{"compound": "baddeleyite-type hafnium oxide", "system": "pair made of Ti on the Hf site and an O vacancy defect, charge -1, spin 1/2, on the O site with 3 Hf at a mean 2.08 Å, about C1 symmetry, nucleus: Hf with 6 O at 2.03 to 2.28 Å, 3.79 Å from the atom with the most spin", "method": "hybrid DFT (HSE06)", "remark": "hardly checked against measurements for such a metal; the isotropic part lacks core polarization", "principal ¹⁷⁷Hf hyperfine value (smallest in size) [MHz]": -72.3, "principal ¹⁷⁷Hf hyperfine value (middle in size) [MHz]": -75.0, "principal ¹⁷⁷Hf hyperfine value (largest in size) [MHz]": -83.6}